{"compound": "Cu₂MgBa(11-20) surface", "space_group": "No. 194", "system": "9.0 Å slab", "method": "SOGGA", "electron work function [eV]": 2.86}